[r²SCAN+rVV10] initially bare m-WO₃(001) at an oxygen replacement density of 5.5 nm⁻², with 2 Br taking the place of each O, surface area of 1.08 nm² per cell (remark: a rebuilt layer, which a real surface needn't reach; from a provisional projection): ICOHP before modification, averaged over the intact back bonds between O and lifted surface W bound to 2 added Br = -6.19 eV, mean ICOHP per surviving W–O back bond on the modified surface (lifted surface W bonded to 2 of the added Br atoms) = -6.41 eV
[PBEsol] Si(100)-(2×1) surface made up of H–Si–Si–OH dimers with all OH groups on one side of the row, band of the bend of OH bonded to Si (mixed with the Si-O stretch of OH bonded to Si; 3 modes per cell) at the reacting site before the step O-H* + HfCl4 → O-HfCl3* + HCl, in-plane cell area of 1.2 nm²: intensity-weighted average harmonic wavenumber = 885 cm-1
[harmonic transition-state theory on optB88-vdW//rev-vdW-DF2] reaction Ir(cyclo[CCHCHCHCH])(C2H4)2* → Ir(C2H4)2* + cyclo[CCHCHCHCH]* on Si-terminated IrSi(011) (axes b < a < c) (remark: the same calculation in rev-vdW-DF2 missed its lab check on barriers; an adsorbate's ring lies on the surface, and has nearly left its metal): log₁₀ of the forward rate constant k_f (s⁻¹) at 200 °C = 3.0, log₁₀ of the forward rate constant k_f (s⁻¹) at 300 °C = 4.8, log₁₀ of the forward rate constant k_f (s⁻¹) at 400 °C = 6.1
[binary-encounter-Bethe (BEB) theory on Hartree-Fock orbitals with an ωB97M-V threshold] gaseous Mo(acac)3, name: tris(acetylacetonato)molybdenum (remark: not checked against measurements): 50 eV total electron ionisation (EI) cross-section = 42.6 Å², 70 eV total electron ionisation (EI) cross-section = 46.4 Å², 100 eV total electron ionisation (EI) cross-section = 46.2 Å², 200 eV total electron ionisation (EI) cross-section = 38.0 Å², 500 eV total electron ionisation (EI) cross-section = 22.9 Å², 1000 eV total electron ionisation (EI) cross-section = 14.0 Å²
[r2SCAN] Ni₂Si (Pnma), antimony substituting for silicon, chemical-potential range limited by precipitation of the pure elements or by vacancies forming spontaneously, without other compounds as competing phases (remark: not checked against measurements): Sb impurity formation energy in the Ni-rich limit, referenced to bulk Sb = 0.64 eV, Sb impurity formation energy in the Si-rich limit, referenced to bulk Sb = 2.22 eV
[HSE06 on r²SCAN geometries] amorphous InGaZnO₄, O atom (bonded to 1 Ga and 3 Zn; 3.96 Å from the defect) at an O vacancy holding one H (charge -1; as H on metal; the missing O was bonded to 1 Ga and 3 Zn; nearest metals Zn at 1.6 Å, Zn at 1.8 Å, Ga at 1.9 Å, Zn at 2.0 Å and In at 3.4 Å) (remark: such values missed their lab check; a learned potential made the glass; metals trap two of the electrons, and in HSE06 such forms are almost never as stable as charge +1): ¹⁷O quadrupolar coupling constant C_Q = -2.88 MHz
[r²SCAN+rVV10] pristine (101̄0)-oriented slab of wurtzite-phase ZnO, C atom (in C9H21O3Ti; bonded to H, O and 2 C; C-O 1.42 Å, C-C 1.52 Å) of the adsorbed product of the step Ti(OiPr)4 → Ti(OiPr)3* + OiPr*, adsorption density 0.75 nm⁻² (remark: the product may have lower forms): C–H bond length = 1.10 Å, height h above the top non-H atom of the adsorbate-free slab = 3.3 Å
[G0W0@ωB97X-D3(BJ)//ωB97X-D3(BJ)] gaseous HfCl3I, name: trichloroiodohafnium (remark: not checked against measurements): IE of occupied level 1, numbered from the top with degenerate levels merged = 10.5 eV, IE of occupied level 2, numbered from the top with degenerate levels merged = 11.7 eV, IE of occupied level 3, numbered from the top with degenerate levels merged = 12.1 eV, IE of occupied level 4, numbered from the top with degenerate levels merged = 12.5 eV, IE of occupied level 5, numbered from the top with degenerate levels merged = 13.0 eV, IE of occupied level 6, numbered from the top with degenerate levels merged = 13.5 eV
[harmonic transition-state theory on r²SCAN+rVV10//rev-vdW-DF2] the reaction N2H4* → NH2NH* + H* on Ir(211) precovered with 1.6 (Cp) per nm², 1.82 nm² cell (remark: the same calculation in rev-vdW-DF2 missed its lab check on clean surfaces' barriers; any barrier to entering the layer is left out): log10 of the reactive sticking probability at 300 °C, assuming no blocking by the layer = 0.0
[r²SCAN+rVV10] single Zr atom on freestanding pristine monolayer 1T-HfSe₂ (remark: not checked against measurements; assumes that the spin changes freely): through-sheet diffusion barrier from where the atom lands = 2.07 eV
[CCSD(T)//ωB97X-D3(BJ)] gas-phase ligand-exchange reaction WHF₅ + AlH₃ → WH₂F₄ + AlH₂F (remark: not checked against measurements; one step's saddle wasn't found in DFT; its basis overbinds saddles with such heavy atoms, so the barrier is probably too low): H(TS) − ΣH(isolated starting reactants) at 298 K for step 2 of 2 on the singlet path = -161.3 kJ mol⁻¹
[DLPNO-CCSD(T)/CBS//B3LYP-D4 plus ωB97M-V/SMD solvation] the aqueous cleavage of the Ge-H bond of GeH3-H by HF2⁻ with NH4⁺, 3 further explicit waters, etchant at 1 mol/L, its parts already together, direct path with no adduct (remark: this method missed its lab check; ωB97M-V's barriers for Ge and SiGe are far above those from measured etch rates): effective activation Gibbs energy at 25 °C (maximum rise above the lowest preceding minimum, reactants included) = 144.1 kJ mol⁻¹, log10 k (Eyring, per bond, k in s⁻¹, 25 °C, 1 M preassociated etchant) = -12.4